Computed values

| Formula | Symmetry | System | Method | Remark | Electron effective mass m* [m_e] |
|---|---|---|---|---|---|
| monoclinic BaSr2TeSe2 | Cc | - | HSE06 | doubtful | 0.38 |
| monoclinic Rb2Al2BiAsH2 | Pm | 1/1 superlattice | r2SCAN | - | 0.17 |